First-principles data

r2SCAN+U gives As2Co2O5 (C2) an incompressibility of 12 GPa.
r2SCAN+rVV10 gives ClO12Sb4Tl2Y (Cm) an incompressibility of 147 GPa.
DFT-r2SCAN gives Co3Si (P63/mmc) an incompressibility of 216 GPa.
r2SCAN+rVV10 gives Bi8Se9 (R-3m) an incompressibility of 35 GPa.
DFT-r2SCAN predicts that Ga2HfS2Se2 (R3m) has an incompressibility of 25 GPa.
DFT-r2SCAN predicts that O8Si3Sr2 (P2_1/c) has an incompressibility of 68 GPa.
r2SCAN+rVV10 gives Mg2ZnBeTe4 (magnesium zinc beryllium telluride) (I-4) an incompressibility of 47 GPa.
r2SCAN+rVV10 predicts that Rh2InAl (P4/mmm) has an incompressibility of 196 GPa.
DFT-r2SCAN predicts that intermetallic Hf2MnIr (P4/mmm) has an incompressibility of 202 GPa.
DFT-r2SCAN predicts that LuScPd (I4122) has an incompressibility of 89 GPa.
r2SCAN+U gives Ni3GeV4O16 (P-1) an incompressibility of 101 GPa.
DFT-r2SCAN gives Na3LaH2O2 (Pmma) an incompressibility of 45 GPa.
r2SCAN+U+rVV10 predicts that Ni(BF4)F (Pnma) has an incompressibility of 29 GPa.
r2SCAN+U predicts that CuVO3 (copper vanadium oxide) (R3c) has an incompressibility of 136 GPa.
DFT-r2SCAN predicts that intermetallic Pd2AlBi (P4/nmm) has an incompressibility of 83 GPa.
DFT-r2SCAN gives UReB4 (uranium rhenium boride) (Pbam) an incompressibility of 252 GPa.
DFT-r2SCAN gives TiWPd6 (P4/mmm) an incompressibility of 219 GPa.
DFT-PBEsol gives intermetallic Nd2NiSn (Cmcm) an incompressibility of 65 GPa.
DFT (LDA) predicts that In2WO6 (indium tungsten oxide) (P4_2/mnm) has an incompressibility of 201 GPa.
DFT-PBEsol predicts that Pd3BeAl2 (Cmmm) has an incompressibility of 174 GPa.
DFT-r2SCAN predicts that TiFeSb (Pnma) has an incompressibility of 97 GPa.
r2SCAN+rVV10 predicts that Ag4Hg3Sn2Se9 (P1) has an incompressibility of 35 GPa.
r2SCAN+rVV10 predicts that In2Ga4SeS5 (Cc) has an incompressibility of 33 GPa.
DFT-r2SCAN predicts that BKO5SiZn (P2_12_12_1) has an incompressibility of 42 GPa.
DFT-r2SCAN gives CsZnScTe3 (cesium zinc scandium telluride) (Cmcm) an incompressibility of 22 GPa.
DFT-r2SCAN gives Ti5Si4 (titanium silicide) (Pnma) an incompressibility of 150 GPa.
r2SCAN+rVV10 predicts that Mg2Rh3Sb2 (magnesium rhodium antimonide) (R3m) has an incompressibility of 137 GPa.
DFT-r2SCAN gives O9Sb2Zn4 (P-3c1) an incompressibility of 175 GPa.
DFT-r2SCAN predicts that Al2BiSb (aluminum bismuth antimonide) (P-4m2) has an incompressibility of 50 GPa.
DFT-r2SCAN gives LiReO3 (lithium rhenium oxide) (P2/c) an incompressibility of 146 GPa.
DFT-r2SCAN gives RbNb5O13 (rubidium niobium oxide) (Pbcm) an incompressibility of 103 GPa.
DFT-r2SCAN predicts that Ir5Si3 (Pbam) has an incompressibility of 252 GPa.